Task: estimate the r2SCAN result for La1 Mn3 O12 V4 (Im-3).
Answer: E_form -2.64 eV/atom

Q: What does r2SCAN+rVV10 give for Pa1 Rb2 Se6 Ta1 (R3m) (non-spin-polarized)?
A: The E_form is -1.28 eV/atom.

Task: estimate the r2SCAN+U result for Na13 Ni7 O20 (P-1) (remark: the magnetic order is undecided).
Answer: magnetic moment 0.03 μB/atom

Task: estimate the PBEsol result for Cu1 Lu1 Sc1 Zn1 (P4/nmm).
Answer: atomic volume 18.3 Å³ per atom